DFT results

r²SCAN predicts that the H<sub>i</sub> defect in h-boron nitride (#194) (at the measured lattice, charge +1, C3v symmetry, local vibrational mode: the only one, mainly a stretch of N-H) has a fraction of the mode's kinetic energy localized on the defect's H atom of 0.94, a normalized kinetic energy distribution (KED) weight in the mode for a neighboring N atom 1.04 Å away from the defect's H of 0.06 and an angle of the mode eigenvector to the crystallographic c axis at the defect's hydrogen atom of 0 degrees.
r2SCAN ΔSCF predicts that an In atom (with a share of the trapped electrons; neighbours O at 2.18, 2.21, 2.27, 2.35 and 2.41 Å; nearest metal Zn at 2.71 Å; 2.0 Å from the defect) at an O vacancy (charge 0; the missing O was bonded to 2 In and 3 Zn; nearest metals Zn at 1.7 Å, In at 2.0 Å, Zn at 2.2 Å, Zn at 2.6 Å and In at 2.6 Å) in amorphous indium-zinc oxide (1:1 In:Zn) (remark: not checked against measurements; a learned potential made the glass) has a ΔBE(In 3d) relative to the In mean in the defect-free film of -0.34 eV.